First-principles data

Sc₂OsAu (space group Fm3̄m) by r2SCAN -> modulus of elasticity in shear 45 GPa, E 122 GPa
Sc₂Hg₃In₃ (space group Pmmm) by r2SCAN -> modulus of elasticity in shear 32 GPa, E 83 GPa
PaSc₃Ru₃ (space group R3̄) by r2SCAN -> modulus of elasticity in shear 47 GPa, E 125 GPa
Ba₃In₃N₅ (space group C2/c) by r2SCAN -> modulus of elasticity in shear 26 GPa, E 69 GPa
CrVO4-type gallium phosphate by r2SCAN+U -> modulus of elasticity in shear 82.9 GPa, E 203 GPa
HfNb₂C₂ (space group R3̄m) by r2SCAN -> modulus of elasticity in shear 141 GPa, E 353 GPa
YMgTl (space group P63/mmc) by r2SCAN -> modulus of elasticity in shear 29 GPa, E 75 GPa
Nb₄NiBi₂ (space group I4/mcm) by r2SCAN -> modulus of elasticity in shear 56 GPa, E 145 GPa
γ-Fe₂WO₆ by r2SCAN+U -> modulus of elasticity in shear 66 GPa, E 176 GPa
Ti5VC3 (space group C2/m) by r2SCAN -> modulus of elasticity in shear 92 GPa, E 230 GPa
CaPdSn (space group Pnma) by r2SCAN+rVV10 -> modulus of elasticity in shear 27 GPa, E 73 GPa
NaBa3Ti5Ta3O21 (space group Cmc21) by r2SCAN -> modulus of elasticity in shear 77 GPa, E 197 GPa